DFT results

MACE-MPA-0 (machine-learned potential) predicts that SrAuSb (P-6m2, #187) (under uniaxial strain of +1.6% in the [11-20] direction) has a softest optical mode frequency at q = 0 (negative if unstable) of 28.09 cm-1.
GGA-PBEsol predicts that MgCd2ZnSTe3 (Amm2, #38) (remark: doubtful: the gap is so narrow that the bands may be inverted) has a direction-averaged hole mass m_h (harmonic mean) of 0.160 m₀.
r²SCAN predicts that Cu3AlS4 (I-42m, #121) (remark: without LO-TO splitting) has a top zone-centre optical mode of 429 cm-1.
r²SCAN gives RhCuAg3 (Cm) a crystal density of 10.56 g/cc, an average distance from each atom to its closest neighbor of 2.738 Å, a lattice parameter along the a axis of 8.721 Å, a unit-cell edge length b of 3.971 Å, a c of 6.198 Å and an angle between the a and c axes of the conventional cell of 134.1 °.
GGA-PBEsol predicts that MgHgC4N4S4 (I-4, #82) has a direction-averaged hole mass m_h (harmonic mean) of 3.345 m₀, a modulus of rigidity (Hill average) of 3.04 GPa, a Hill-averaged Young's modulus of 7.49 GPa, a stiffness matrix element C11 of 19.79 GPa and a stiffness matrix element C12 of 2.18 GPa.
MACE-MPA-0 (machine-learned potential) predicts that Zr6AlN (R-3, #148) has a volume per atom of 20 Å³/atom.
GGA-PBEsol predicts that Cs2PdI6 (Fm-3m, #225) (remark: without LO-TO splitting) has a top zone-centre optical mode of 201 cm-1.
r²SCAN gives TiN (Cmcm) (on the lattice of MoN) an electron-phonon coupling constant λ of 0.683 and a mean free path l_e of conduction electrons at 300 K of 2.639 nm.